Simulation summary

Formula; Space group; Case; Theory; Bader charge on Na in the most stable configuration [e]; Magnetic moment of the sodium atom in the minimum-energy configuration [Bohr magnetons]; Relaxation volume in the lowest-energy state [Å3]; Shortest Na–Mo interatomic distance in the most stable configuration [Å]; Shortest Na–Si interatomic distance in the most stable configuration [Å]
MoSi2 (molybdenum disilicide); No. 139; vacancy-assisted Na migration, substitutional on the Si site, paired with V_Si; r2SCAN meta-GGA; 0.75; 0.0; 4.3; 2.61; 2.61